Calculated properties

PBEsol with a finer k-mesh on r²SCAN+rVV10 geometries predicts that a shorted capacitor of polar (Pca21) Hf0.5Zr0.5O2 (001) on W(110) and under Mo(110) (8 cation planes thick, ordered alloy, bcc W and bcc Mo strained to fit the film, abrupt single-domain model, polarization counted from cubic fluorite, polarized toward the top interface) (remark: the same calculation in HSE06 missed its lab check) has a φBn at the interface where P points from the electrode into the film of 1.32 eV, an EC − EF at the interface that the polarisation points towards of 1.20 eV, a Φp (P pointing away from the interface) of 2.72 eV and a p-type SBH (polarization into the interface) of 2.84 eV.
LAK on r²SCAN geometries predicts that an In atom (bonded to 5 O; to 6 O without the defect; 2.47 Å from the defect) at an O vacancy holding one H (charge -1; as H on metal; the missing O was bonded to 3 In and 1 Zn; nearest metals Zn at 1.7 Å, In at 2.1 Å, In at 2.4 Å, In at 2.5 Å and In at 3.5 Å) in amorphous In-Ga-Zn oxide (In:Ga:Zn = 3:1:2) (remark: such values missed their lab check, which had only other elements; a learned potential made the glass; it may ionize in a larger cell; metals trap two of the electrons, and in HSE06 such forms are almost never as stable as charge +1) has a C_Q(¹¹⁵In) of -91 MHz.
r²SCAN on r²SCAN+rVV10 geometries predicts that an O atom (in C3H6O2; bonded to H and C) of reacted EtCOOH (turned into C4H9O2 (with CH3 from the slab, on Si)) on α-cristobalite SiO2(101) with 2.4 OSiMe3 and 2.4 OH per nm² (coverage 0.61 per nm²) (remark: one of several forms of this termination; other products may be lower) has a Bader charge on O in the ground state of -1.18 e, a q_Bader(O) with the core hole (hole charge included) of -0.71 e and an increase in the adsorbate's Bader electron population with the core hole (an overestimate of the charge transfer) of 0.26.
PBE0-D3(BJ)//ωB97X-D3(BJ) predicts that gaseous MoMe3⁺ (triplet, cation of: trimethylmolybdenum) (remark: the singlet is spin-contaminated, so the true gap is probably about twice this) has a singlet–triplet splitting ΔEST (singlet minus triplet, no ZPE) of 0.26 eV.
ωB97M-V//ωB97X-D3(BJ) predicts that gaseous CoH2F (name: fluorodihydridocobalt) (remark: a ground state's spin is unsure; a species has a lower, rearranged form; a structure keeps a stray imaginary mode) has an energy of the optimised anion relative to the vertically formed anion of -1.74 eV.
RPBE//rev-vdW-DF2 gives the reaction Ru(acac)2(CO)2* → Ru(acac)(CO)2* + acac* on Ru(0001) precovered with 7.5 H per nm² (1.59 nm² cell, acac: acetylacetonate) (remark: the saddle is mainly another motion than the bond's breaking; the clean surface's value is doubtful) a ΔETS relative to the clean surface (gas-phase reference for both) of 0.25 eV.
HSE06 hybrid DFT predicts that a Si vacancy near the interface of SiO2 on 4H-SiC(11-20) (2.2 Å into the 4H-SiC from interface 2, at a site bonded to 4 C) (remark: one site in one model; a metastable level; the defect moves or rebonds away from this site; includes a wider rearrangement of the stack; this method missed its lab check) has an ε(0/-1) − E_VBM, a-SiO2 of 4.21 eV and an Ec − E(0/-1), amorphous SiO2 of 3.26 eV.
transition-state theory on optB88-vdW//r²SCAN+rVV10 gives the reaction MoCl5 → MoCl4* + Cl* at a full inhibitor layer of 3-hexyne (bound by hexyne → C6H9* + ½ H2; 3.3 per nm²) on pristine Mo(110) (1.54 nm² cell, gas at 10 Pa) (remark: not checked against measurements; each molecule is taken to wait as the bound ion; from a constrained structure, not a true saddle; the adsorbed precursor is ionized, so this holds only at about one per cell; the top may be a constrained point on the way into the layer; with estimated vibrations) an Arrhenius Ea of the reaction from the adsorbed state at 400 °C of 0.66 eV, a decadic logarithm of the rate coefficient in s⁻¹ for reaction out of the adsorbed state at 400 °C of 7.3 and a log10(forward TOF / s⁻¹) at 400 °C, without the back reaction of 4.0.